DFT results

* boehmite (HAlO₂) in Cmc2₁, 2D slab, 3 layers: PBE+D3(BJ) calculated Eg (direct) 4.489 eV
* Rb₂PtC₂(112̄0) surface in P3̄m1, 8.2 Å film: r2SCAN meta-GGA calculated Eg (direct) 0.613 eV